Computed values

PBE+D3(BJ) run on Ag2CuSn in Pmm2, no. 25 (remark: doubtful: it includes the strain energy of another functional's geometry) finished: ΔHf = 0.03 eV atom⁻¹
r2SCAN run on α-tungsten monoboride, -1.6% biaxial strain in the (001) plane finished: D(E) averaged from about 0.2 eV below to about 0.2 eV above EF = 0.285 states/eV per atom, ΔE vs. the undeformed cell = 10.72 meV/atom, mean biaxial stress (tension positive) = -10.31 GPa